{"formula": "Mo2EuTlO8", "sg": "#126", "case": "(2 0 1) face, O (out of Mo2O2) termination above O, half a layer of Mo2O2, O, O, TlEu, O, O, O, Mo2O (out of Mo2O2) and O", "xc": "DFT-r2SCAN", "half the trace of the surface stress tensor (tensile positive) [N/m]": 0.9}
{"formula": "hcp Dy", "sg": "P63/mmc", "case": "(10-10) surface, ending in Dy over Dy", "xc": "DFT-r2SCAN", "half the trace of the surface stress tensor (tensile positive) [N/m]": 0.8}
{"formula": "Ni3Sc2Si", "sg": "#194", "case": "(10-12) face, Sc termination above 2 Ni, Sc and Ni", "xc": "DFT-r2SCAN", "half the trace of the surface stress tensor (tensile positive) [N/m]": 1.6}
{"formula": "Al3Ni2Mn", "sg": "#123", "case": "(1 0 3) face, Al3Ni2Mn termination above Al3Ni2Mn", "xc": "DFT-r2SCAN", "half the trace of the surface stress tensor (tensile positive) [N/m]": 2.2}
{"formula": "NdRu2Ge2", "sg": "I4/mmm", "case": "(101) surface, ending in half a plane of Nd over Ru", "xc": "DFT-r2SCAN", "half the trace of the surface stress tensor (tensile positive) [N/m]": 0.6}
{"formula": "WRu3", "sg": "P63/mmc", "case": "(0001) surface, ending in WRu3 over WRu3", "xc": "DFT-r2SCAN", "half the trace of the surface stress tensor (tensile positive) [N/m]": 2.9}
{"formula": "Mg7La4Ge6", "sg": "#12", "case": "(1 0 0) face, half a layer of Mg termination above Mg and Mg", "xc": "DFT-r2SCAN", "half the trace of the surface stress tensor (tensile positive) [N/m]": 0.8}
{"formula": "antiperovskite Pt3SrP", "case": "(2 0 1) face, P termination above Pt", "xc": "DFT-r2SCAN", "half the trace of the surface stress tensor (tensile positive) [N/m]": 1.7}
{"formula": "NiLaO3", "sg": "#62", "case": "(1 0 0) face, O termination above LaNiO", "xc": "DFT-r2SCAN", "half the trace of the surface stress tensor (tensile positive) [N/m]": 0.8}
{"formula": "Yb2PbS4", "sg": "#62", "case": "(1 0 2) face, Pb2S termination above S", "xc": "r2SCAN+rVV10", "half the trace of the surface stress tensor (tensile positive) [N/m]": 1.0}
{"formula": "T2-Al2MgC2", "sg": "#164", "case": "(10-11) face, Al termination above C", "xc": "DFT-r2SCAN", "half the trace of the surface stress tensor (tensile positive) [N/m]": 1.8}
{"formula": "Ta6S", "sg": "#15", "case": "(0 0 1) face, TaS termination above Ta", "xc": "DFT-r2SCAN", "half the trace of the surface stress tensor (tensile positive) [N/m]": 3.0}
{"formula": "TiSb2", "sg": "#140", "case": "(1 1 0) face, half a layer of Sb termination above Sb", "xc": "DFT-r2SCAN", "half the trace of the surface stress tensor (tensile positive) [N/m]": 2.0}
{"formula": "NbSiP", "sg": "#129", "case": "(1 0 0) face, half a layer of NbSiP termination above NbSiP", "xc": "DFT-r2SCAN", "half the trace of the surface stress tensor (tensile positive) [N/m]": 1.2}
{"formula": "C2H5AgN2O5", "sg": "#14", "case": "(0 1 0) face, 2 O termination above H", "xc": "r2SCAN+rVV10", "half the trace of the surface stress tensor (tensile positive) [N/m]": 0.2}
{"formula": "PrSiP3", "sg": "#33", "case": "(1 0 0) face, 2 P termination above Si", "xc": "DFT-r2SCAN", "remark": "4f levels left out", "half the trace of the surface stress tensor (tensile positive) [N/m]": 0.9}
{"formula": "RbAuUSe3", "sg": "Cmcm", "case": "(130) surface, ending in Au over Rb", "xc": "r2SCAN+rVV10", "half the trace of the surface stress tensor (tensile positive) [N/m]": 0.2}
{"formula": "Mo3TlSe3", "sg": "#176", "case": "(11-20) face, Se (out of MoSe) termination above Se, Mo (out of MoSe) and Se", "xc": "DFT-r2SCAN", "half the trace of the surface stress tensor (tensile positive) [N/m]": 0.1}
{"formula": "Mo4Hf9Si", "sg": "#194", "case": "(10-11) face, half a layer of Mo termination above Hf", "xc": "DFT-r2SCAN", "half the trace of the surface stress tensor (tensile positive) [N/m]": 2.2}
{"formula": "LaPd2Ge", "sg": "Pnma", "case": "(100) surface, ending in La over Ge", "xc": "DFT-r2SCAN", "half the trace of the surface stress tensor (tensile positive) [N/m]": 1.6}
{"formula": "W3B", "sg": "Cmcm", "case": "(100) surface, ending in W3B over W3B", "xc": "DFT-r2SCAN", "half the trace of the surface stress tensor (tensile positive) [N/m]": 2.2}
{"formula": "PtBa", "sg": "#194", "case": "(10-10) face, Ba termination above 2 Pt", "xc": "DFT-r2SCAN", "half the trace of the surface stress tensor (tensile positive) [N/m]": 1.7}
{"formula": "VP4", "sg": "#15", "case": "(0 1 0) face, 2 P termination above 2 P and V", "xc": "DFT-r2SCAN", "half the trace of the surface stress tensor (tensile positive) [N/m]": 2.3}
{"formula": "BaLaZn2Ge2", "sg": "P-3m1", "case": "(10-10) surface, ending in half a plane of BaLa over ZnGe", "xc": "DFT-r2SCAN", "half the trace of the surface stress tensor (tensile positive) [N/m]": 0.7}